Computed values

Ag2Al in P-62m, neutral Al interstitial, 27-atom cell by HSE => density of states within about 0.4 eV of the Fermi level 0.211 states/eV per atom
GeTiTe₃, neutral tellurium-on-titanium antisite in a sheet, periodic cell with 30 atoms by HSE => density of states within about 0.4 eV of the Fermi level 0.066 states/eV per atom, spin polarisation near the Fermi level 35.16 %, net spin moment of the cell 6 μB, largest spin moment on one atom 1.414 μB
TiRhAs in P31m, neutral arsenic vacancy (next to 6 Rh and 3 Ti), periodic cell with 27 atoms by GGA-PBEsol => density of states within about 0.4 eV of the Fermi level 0.775 states/eV per atom
Ba₂Rh₅Ge₄ in Fmmm, neutral rhodium vacancy (site 1 of 3), periodic cell with 33 atoms by revTPSS => density of states within about 0.4 eV of the Fermi level 0.438 states/eV per atom
Sn₂Ge₅Si in Pm, neutral germanium vacancy (site 5 of 5), periodic cell with 32 atoms by GGA-PBEsol => density of states within about 0.4 eV of the Fermi level 0.234 states/eV per atom
Ti2Co4GaAl in P4/mmm, Sn substituting for Al, 1 in 4 by GGA-PBEsol => density of states within about 0.4 eV of the Fermi level 0.562 states/eV per atom, spin polarisation near the Fermi level 37.36 %, net spin moment of the cell 8.904 μB, largest spin moment on one atom 0.734 μB
Ti₂WGe₂ in P4/mbm, hafnium incorporated on the titanium sublattice, sublattice concentration 1/12 by GGA-PBEsol => density of states within about 0.4 eV of the Fermi level 0.436 states/eV per atom
Ti₃AlN₂ MAX phase, neutral nitrogen vacancy, periodic cell with 48 atoms by r²SCAN => density of states within about 0.4 eV of the Fermi level 0.453 states/eV per atom
InBi in P4/nmm, Si substituting for Bi, 6.25% Si by AM05 => density of states within about 0.4 eV of the Fermi level 0.375 states/eV per atom
Al₂PAs in R3̄m, neutral arsenic vacancy, periodic cell with 32 atoms by r²SCAN => density of states within about 0.4 eV of the Fermi level 0.196 states/eV per atom
Nb₃Mo₄ in R3m, neutral niobium vacancy (site 2 of 3), periodic cell with 28 atoms by MS-B86bl => density of states within about 0.4 eV of the Fermi level 0.690 states/eV per atom
Ta2WVS8 in P3m1, neutral V-on-Ta antisite (site 1 of 2), 36-atom cell by N12 => density of states within about 0.4 eV of the Fermi level 0.484 states/eV per atom, spin polarisation near the Fermi level -8.95 %, net spin moment of the cell 2.865 μB, largest spin moment on one atom 0.791 μB
Cr₂Ni₁₃ in P1̄, neutral nickel vacancy (site 7 of 7), periodic cell with 30 atoms by GGA-PBEsol => density of states within about 0.4 eV of the Fermi level 1.561 states/eV per atom, spin polarisation near the Fermi level 1.35 %, net spin moment of the cell 0.114 μB, largest spin moment on one atom 0.311 μB
Hf₂W₂C₃Si in P6₃/mmc, niobium incorporated on the tungsten sublattice, with 8.33% niobium by vdW-DF-cx => density of states within about 0.4 eV of the Fermi level 0.352 states/eV per atom
Al₄Ti₃C₆ in R3̄m by BEEF-vdW => density of states within about 0.4 eV of the Fermi level 0.172 states/eV per atom
Mo₁₅Co in Pm3̄m, lead incorporated on the molybdenum sublattice (site 4 of 4), sublattice concentration 1/30 by r²SCAN => density of states within about 0.4 eV of the Fermi level 0.620 states/eV per atom, spin polarisation near the Fermi level 4.26 %, net spin moment of the cell 4.313 μB, largest spin moment on one atom 1.926 μB
YHfSb in P4/nmm by HSE => density of states within about 0.4 eV of the Fermi level 0.595 states/eV per atom
Mn₂ZnC in R3̄m by HSE => density of states within about 0.4 eV of the Fermi level 0.308 states/eV per atom, spin polarisation near the Fermi level -17.94 %, largest spin moment on one atom 3.151 μB
B2 CoGa in Pm3̄m, lithium incorporated on the gallium sublattice, sublattice concentration 1/16 by GGA-PBEsol => density of states within about 0.4 eV of the Fermi level 0.510 states/eV per atom
ZrIrAs in P31m, neutral arsenic vacancy (next to 3 Ir and 6 Zr), periodic cell with 27 atoms by PBEsol+SOC => density of states within about 0.4 eV of the Fermi level 0.592 states/eV per atom
GeSiC₃ in Imm2 by r²SCAN (remark: doubtful: the average over energy may be far from the value at the Fermi level itself, and can even change the other way) => density of states within about 0.4 eV of the Fermi level 0.081 states/eV per atom
Ag₄CuNiAl₂Te₈ in C2 by r²SCAN => density of states within about 0.4 eV of the Fermi level 0.577 states/eV per atom
Ba₂Au₃Zn₄Sn in C222, copper incorporated on the zinc sublattice (site 2 of 3), sublattice concentration 1/12 by HSE => density of states within about 0.4 eV of the Fermi level 0.403 states/eV per atom
filled β-Mn-type Mo₃Ni₂N, neutral hydrogen interstitial, periodic cell with 24 atoms by WC => density of states within about 0.4 eV of the Fermi level 0.583 states/eV per atom